Computed values

formula & symmetry & theory & result \\
\hline
rhombohedral KLi$_{6}$BiO$_{6}$ & R$\bar{3}$m, No. 166 & r²SCAN & nearest neighbours (Li–O) 1.94 Å; nearest neighbours (Bi–O) 2.13 Å; nearest neighbours (K–Li) 3.01 Å \\
NaAgF4 & I4/mcm & r²SCAN & nearest neighbours (Ag–F) 1.93 Å; nearest neighbours (Na–F) 2.39 Å \\
double perovskite CaFeTi$_{2}$O$_{6}$ & - & r²SCAN+U & nearest neighbours (Ti–O) 1.94 Å; nearest neighbours (Fe–O) 2.05 Å; nearest neighbours (Ca–O) 2.33 Å \\
monoclinic TiSnO$_{3}$ & P2$_{1}$/m, No. 11 & r²SCAN+rVV10 & nearest neighbours (Ti–O) 1.79 Å; nearest neighbours (Sn–O) 2.10 Å \\
tetragonal Tl$_{2}$WCl$_{6}$ & I4/mmm, No. 139 & r²SCAN+U+rVV10 & nearest neighbours (W–Cl) 2.37 Å; nearest neighbours (Tl–Cl) 3.40 Å \\
monoclinic Ca$_{3}$Co$_{2}$O$_{6}$ & C2/c, No. 15 & r²SCAN+U & nearest neighbours (Co–O) 1.90 Å; nearest neighbours (Ca–O) 2.31 Å \\
tetragonal ScV$_{2}$O$_{4}$ & I4$_{1}$/amd, No. 141 & r²SCAN & nearest neighbours (Sc–O) 1.98 Å; nearest neighbours (V–O) 2.06 Å \\
orthorhombic beryllium aluminate (BeAl$_{2}$O$_{4}$) & Pnma, No. 62 & r²SCAN & nearest neighbours (Be–O) 1.57 Å; nearest neighbours (Al–O) 1.86 Å \\
Gd2HfO5 & Cmcm & r²SCAN & nearest neighbours (Hf–O) 2.02 Å; nearest neighbours (Gd–O) 2.22 Å \\
Li2PdO2 & Immm & r²SCAN & nearest neighbours (Li–O) 1.93 Å; nearest neighbours (Pd–O) 2.04 Å \\
tetragonal BaCu$_{8}$As$_{4}$ & I4/m, No. 87 & r²SCAN & nearest neighbours (Cu–As) 2.40 Å; nearest neighbours (Ba–As) 3.43 Å \\
Ag4CdSi2S7 & Cc & r²SCAN & nearest neighbours (Si–S) 2.09 Å; nearest neighbours (Ag–S) 2.47 Å; nearest neighbours (Cd–S) 2.53 Å \\
hexagonal tungsten disulfide (WS$_{2}$) & P$\bar{6}$m2, No. 187 & r²SCAN+rVV10 & nearest neighbours (W–S) 2.41 Å \\
WMo3Te2Se2S4 & P3m1 & r²SCAN+rVV10 & nearest neighbours (Mo–S) 2.43 Å; nearest neighbours (W–S) 2.43 Å; nearest neighbours (Mo–Se) 2.52 Å; nearest neighbours (Mo–Te) 2.68 Å \\
orthorhombic Sr$_{5}$Sn$_{2}$P$_{6}$ & Pbam, No. 55 & r²SCAN+rVV10 & nearest neighbours (Sn–P) 2.50 Å; nearest neighbours (Sr–P) 3.02 Å \\
rhombohedral sodium hexahydroxostannate (Na$_{2}$Sn(OH)$_{6}$) & R$\bar{3}$, No. 148 & r²SCAN+rVV10 & nearest neighbours (O–H) 0.97 Å; nearest neighbours (Sn–O) 2.07 Å; nearest neighbours (Na–O) 2.36 Å \\